first transition state in the aqueous cleavage of the Al-O bond of Al(OH)2(H2O)-OSi(OH)3 (a cluster model of a silicate of Al) by HCl, 3 further explicit waters, etchant at 1 mol/L, its parts already together, a path on which the metal first binds the new group; at this point: Al-Cl forms; ωB97M-V/SMD//B3LYP-D4; Wiberg bond index of the Al–O bond to the leaving group 0.58; IAO net charge q(Al) of the central atom 1.48 e; IAO charge on the leaving O -1.07 e; Al-Cl WBO (bond being formed) 0.26
gaseous bis(1-dimethylamino-2-methyl-2-propoxo)nickel (Ni(dmamp)2), O atom (bonded to C and Ni; one of 2 alike), isolated molecule; r²SCAN+rVV10; oxygen–carbon bond length 1.40 angstrom; oxygen–nickel bond length 1.83 angstrom
methylated a-SiO$_{2}$ representing SiOCH, with surface densities of 2.8 nm⁻² for Si-CH$_{3}$ and 1.4 nm⁻² for OH, H2O adsorbed on a full inhibitor layer of butylphosphonic acid (bound by BuPO3H2 + OH* → PC4H10O3* + H2O; 0.7 per nm²), lateral cell area: 1.45 nm²; rev-vdW-DF2//r²SCAN+rVV10 (remark: r2SCAN+rVV10 missed its lab check on layers' densities and losses; one patch of a glass that a learned potential made; the slab may have a lower form); energy change on adsorption of the intact molecule (negative if bound) -0.54 eV
SiI$_{2}$N(C(CH$_{3}$)(NCH(CH$_{3}$)$_{2}$))(CH(CH$_{3}$)$_{2}$)* → SiIN(C(CH$_{3}$)(NCH(CH$_{3}$)$_{2}$))(CH(CH$_{3}$)$_{2}$)* + I* on Si-terminated NiSi$_{2}$(111); r²SCAN+rVV10//rev-vdW-DF2 (remark: not checked against measurements); reaction energy for separately adsorbed reactants and products -0.65 eV
reaction RhCp(CO)2* + O* → Rh(cyclo[CCHCHCHCH])(CO)2* + OH* on Rh(111); rev-vdW-DF2 (remark: this method missed its lab check); barrier height from the separately adsorbed reactants 1.08 eV
gas-phase reaction [La(SH)3]2 → 2 La(SH)3; ωB97M-V//PBE0-D3(BJ) (remark: not checked against measurements); dissociation enthalpy ΔH at 298 K 273.4 kJ/mol; Gibbs free energy of reaction at 298 K and 1 bar 214 kJ/mol; Gibbs free energy of reaction at 500 K and 1 bar 172 kJ/mol; Gibbs free energy of reaction at 700 K and 1 bar 130 kJ/mol
the aqueous cleavage of the Si-H bond of Si(OSiH3)3-H (a cluster model of silicon's native oxide) by F⁻, 3 further explicit waters, etchant at 1 mol/L, associative path; ωB97M-V/SMD//B3LYP-D4 (remark: this method missed its lab check); gas-phase electronic energy term in the Gibbs free energy barrier ΔG‡ at 25 °C -53.4 kJ/mol; continuum solvation contribution to the Gibbs energy of activation at 25 °C 76.4 kJ/mol; ZPE part of the Gibbs barrier (25 °C) -7.1 kJ/mol; thermal enthalpy component of the free energy barrier at 25 °C -3.0 kJ/mol; entropic contribution (−TΔS‡) to the Gibbs free energy of activation at 25 °C 66.0 kJ/mol
WSi2, step along [001] on the (110) surface, C11b structure, unreconstructed, one layer high, from the vicinal (530) surface with terraces 9.1 Å wide, for the W atom with 6 neighbours within 3.13 Å; PBEsol; displacement u$_{⊥}$ from the bulk lattice site (normal to the vicinal plane, positive outwards) -0.18 angstrom; average bond length change relative to bulk -3.4 %; centroid of the occupied d-projected DOS with respect to E$_{F}$ -2.21 eV